{"compound": "OH adsorbed on NH2/NH3-terminated GaN(0001), 3 NH2 and 1 NH3 per 4 top Ga atoms", "system": "molecular adsorbate, areal density 0.95 nm⁻²", "method": "r2SCAN+rVV10", "remark": "the slab has an unscreened polarization field; at best metastable, as a reacted form is lower in r2SCAN+rVV10", "length of the shortest adsorbate-to-surface O-N bond [Å]": 2.28, "shortest H-bond distance r(H···O), surface N-H donor [Å]": 1.80, "largest change in O-H bond length on adsorption [Å]": -0.007}